When the gas-phase dissociation Ti(NH2)3(NMe2)⁺ → Ti(NH2)2(NMe2) + NH2⁺ is calculated with ωB97M-V//ωB97X-D3(BJ) (remark: not checked against measurements), the dissociation energy (T = 0 K) is 7.53 eV.
When the gas-phase dissociation B(vinyl)Cl2⁺ → BCl2 + C2H3⁺ is calculated with ωB97M-V//ωB97X-D3(BJ) (remark: not checked against measurements), the dissociation energy (T = 0 K) is 3.39 eV.
When the gas-phase dissociation AlMe3(C2H4)⁻ → AlMe2(C2H4) + CH3⁻ is calculated with ωB97M-V//ωB97X-D3(BJ) (remark: not checked against measurements), the dissociation energy (T = 0 K) is 3.24 eV.
We ran ωB97M-V//ωB97X-D3(BJ) on Br loss from SnClBr₃⁺ to give SnClBr₂⁺ in the gas phase (remark: not checked against measurements) and found that its dissociation energy (T = 0 K) is 0.90 eV.
When the gas-phase dissociation MoO2EtCl⁺ → Mo(O)EtCl⁺ + O is calculated with ωB97M-V//ωB97X-D3(BJ) (remark: not checked against measurements), the dissociation energy (T = 0 K) is 3.85 eV.
When the gas-phase dissociation AlHPh⁺ → AlH + Ph⁺ is calculated with ωB97M-V//ωB97X-D3(BJ) (remark: not checked against measurements), the dissociation energy (T = 0 K) is 4.03 eV.
We ran ωB97M-V//ωB97X-D3(BJ) on the gas-phase dissociation Sn(OtBu)4⁻ → Sn(OtBu)3 + OtBu⁻ (remark: not checked against measurements) and found that its dissociation energy (T = 0 K) is 2.58 eV.
We ran ωB97M-V//ωB97X-D3(BJ) on the gas-phase dissociation InCl3(NCMe)⁺ → InCl3 + MeCN⁺ (NCMe: acetonitrile) (remark: not checked against measurements) and found that its dissociation energy (T = 0 K) is 2.97 eV.
We ran ωB97M-V//ωB97X-D3(BJ) on cleavage of free Si(NH₂)₂⁺ into Si(NH₂) and NH₂ with the charge remaining on Si(NH₂) (remark: not checked against measurements) and found that its dissociation energy (T = 0 K) is 2.68 eV.
We ran ωB97M-V//ωB97X-D3(BJ) on the dissociation of TaCl₄(OAc)⁻ into TaCl₃(OAc) and Cl⁻ in the gas phase (remark: not checked against measurements) and found that its dissociation energy (T = 0 K) is 2.67 eV.
When the gas-phase dissociation GeH2(NMe2)⁻ → GeH(NMe2) + H⁻ is calculated with ωB97M-V//ωB97X-D3(BJ) (remark: not checked against measurements), the dissociation energy (T = 0 K) is 2.43 eV.
When the gas-phase dissociation InMe(nBu)⁺ → In(nBu) + CH3⁺ is calculated with ωB97M-V//ωB97X-D3(BJ) (remark: not checked against measurements), the dissociation energy (T = 0 K) is 5.40 eV.